DFT results

Task: estimate the r2SCAN+rVV10 result for a neutral antimony monovacancy (next to 1 Al and 3 Ga) in Al3GaAsSb3 in R3m (32-atom cell, from the pure elements) (remark: doubtful: it includes the strain energy of another functional's geometry).
Answer: E_form 3.26 eV

Q: What does DFT (PBE) give for a neutral magnesium monovacancy (next to 4 Te) in Hg3Mg2STe4 in Cm (30-atom cell, from the pure elements)?
A: The E_form is 3.10 eV.

Q: What does DFT (PBEsol) give for a neutral Ga-on-Al antisite in GaAlPSb in R3m (28-atom cell, from the pure elements) (remark: doubtful: it includes the strain energy of another functional's geometry)?
A: The E_form is 0.29 eV.

Q: What does DFT (PBEsol) give for a neutral La-on-Y antisite in LaYB4C4 in P4/m (40-atom cell, from the pure elements)?
A: The E_form is 0.12 eV.

Q: What does DFT-LDA give for a neutral oxygen monovacancy (site 2 of 4) in ZrHf3O8 in P-4m2 (48-atom cell, from the pure elements)?
A: The E_form is 6.80 eV.

Task: estimate the DFT (PBE) result for a neutral antimony monovacancy (site 1 of 2) in Ga2AsSb in R3m (32-atom cell, from the pure elements) (remark: doubtful: it includes the strain energy of another functional's geometry).
Answer: E_form 1.62 eV

Q: What does WC give for a neutral tin-on-germanium antisite defect (next to 1 Ge and 3 Sn) in SnGe3 in P63mc (32-atom cell, Ge-rich) (remark: doubtful: it includes the strain energy of another functional's geometry)?
A: The E_form is 0.28 eV.

Q: What does DFT (PBEsol) give for a neutral potassium monovacancy in K4Br3Cl in Im-3m (32-atom cell, from the pure elements)?
A: The E_form is 4.11 eV.